First-principles data

* tetragonal InNi6Sb (space group P4/mmm): PBEsol+SOC calculated electronic band gap 0.00 eV
* K2PbSnGeSe4 (space group Cm): CAM-B3LYP calculated electronic band gap 4.03 eV
* tetragonal AuTa2 (space group I4/mmm): TPSS calculated electronic band gap 0.00 eV
* orthorhombic CuNiPd4Sn2 (space group Pmmm): HISS calculated electronic band gap 0.00 eV
* AuSb2 (space group Fm-3m), on the lattice of AuAl2: PBEsol calculated electronic band gap 0.00 eV; vs experiment: unstrained AuSb2 (Pa-3): band gap 0 eV (a metal, no gap)
* In5CuSe6S2 (space group R3m), on the lattice of Sc5CuSe6S2: HSE06 calculated electronic band gap 0.68 eV
* hexagonal HgSbZn (space group P6_3mc), same cell size and shape as ZnAuSb: HSE06 calculated electronic band gap 0.00 eV
* monoclinic Br4Cl2CsLiTe (space group C2), under 2 GPa pressure: GW (G0W0 from r²SCAN) calculated electronic band gap 4.26 eV
* Y2Co5P2 (space group P4/mmm), +3% biaxial strain in the (001) plane, other dimensions held: PBEsol calculated electronic band gap 0.00 eV
* SnSi6C3Ge4 (space group Imm2): mTASK calculated electronic band gap 0.00 eV
* CF2OS (space group P21/c), -2.25% biaxial strain in the (010) plane: optB86b-vdW calculated electronic band gap 3.34 eV
* Ti8Fe6IrPt (space group I4/mmm), -3% biaxial strain in the (110) plane: HSE06 calculated electronic band gap 0.00 eV
* tetragonal Ge3MnRu4 (space group I4/mmm): r2SCAN calculated electronic band gap 0.00 eV
* trigonal Ga2N3P3Sb4 (space group P3m1): rev-vdW-DF2 calculated electronic band gap 0.00 eV
* LaFCl2 (space group P63/mmc), -1.6% biaxial strain in the (0001) plane: HSE12s calculated electronic band gap 6.16 eV
* Mo6Ru7 (space group R-3m), on the lattice of Mo6Co7: optB88-vdW calculated electronic band gap 0.00 eV
* trigonal Au3C6KN6Pt (space group P312): r²SCAN+rVV10 (remark: doubtful: a missing or small moment may come from starting with too little spin, or none) calculated electronic band gap 0.00 eV
* monoclinic F4Ge (space group C2/c): HSE06+D3 calculated electronic band gap 8.30 eV
* monoclinic C16H24Br4CuN2 (space group C2), same cell size and shape as C16H24Cl4CuN2: HSE06+D3 calculated electronic band gap 2.25 eV
* trigonal Hg3MgSSe3 (space group P3m1): WC calculated electronic band gap 0.00 eV
* Mg2CdZn2S5 (space group I-4m2): B3PW91 calculated electronic band gap 3.78 eV
* orthorhombic O8Ru2TaV (space group Imm2), (010) in-plane biaxial strain of +1.2%: HSE06 calculated electronic band gap 0.00 eV
* hexagonal CsLuTe2 (space group P6_3/mmc): PBEsol calculated electronic band gap 1.15 eV
* tetragonal Bi3Ca7O2 (space group I4/mmm), +2.4% (001) biaxial strain, out-of-plane dimension fixed: HSE06 calculated electronic band gap 0.00 eV
* monoclinic CoRu5Sn6 (space group C2/m), (001) in-plane biaxial strain of -1.2%: PBEsol+SOC calculated electronic band gap 0.00 eV
* trigonal HfPt3Se5Te3 (space group P3m1): LDA calculated electronic band gap 0.00 eV
* orthorhombic Ag2O2Pd (space group Immm), (010) in-plane biaxial strain of -1%: HSE06 calculated electronic band gap 1.15 eV
* monoclinic Cr2Cu2S5Sr2Te (space group Pm): HSEsol calculated electronic band gap 1.26 eV
* rhombohedral Pb7Se3Te4 (space group R-3m), +1.6% [0001] uniaxial strain: HSE06 calculated electronic band gap 0.91 eV
* Pt2Pb3Se3Te2 (space group R-3m): HSE06 calculated electronic band gap 0.00 eV
* monoclinic C8H4Br2O2 (space group C2/c): r²SCAN+D3(BJ)-ATM calculated electronic band gap 3.82 eV
* cubic AlCoMnRh (space group P-43m): HSE06 calculated electronic band gap 0.00 eV